crystal & functional & result \\
\hline
cubic GaN (110)/cubic ZnS (110) interface & r2SCAN+rVV10 with HSE06 band edges & valence band offset Ev(GaN) − Ev(ZnS) -0.305 eV; conduction band offset Ec(GaN) − Ec(ZnS) -0.705 eV \\
tetragonal HfO2 (001)/orthorhombic CoAsS (010) interface & r2SCAN+rVV10 with HSE06 band edges & valence band offset Ev(HfO2) − Ev(CoAsS) -2.69 eV; conduction band offset Ec(HfO2) − Ec(CoAsS) 1.83 eV \\